DFT results

1. wurtzite GaN, Mn atom occupying a Ga lattice site next to interstitial N, charge 0, spin 5/2, about C1 symmetry, nucleus: Ga with 4 N at 1.91 to 1.98 Å, 3.36 Å from the atom with the most spin: DFT-HSE06 (remark: a state with opposed spins is lower; not HSE06's ground state; the isotropic part lacks core polarization) principal ⁶⁹Ga hyperfine value (smallest in size) 25.7 MHz, principal ⁶⁹Ga hyperfine value (middle in size) 26.3 MHz, principal ⁶⁹Ga hyperfine value (largest in size) 38.5 MHz